First-principles data

At the r2SCAN level, O replacing C (next to 3 Hf and 3 Zr) in Zr2Hf2C3 (space group P-1) (1-in-12 replacement) shows an energy of substitution of -3.5 eV.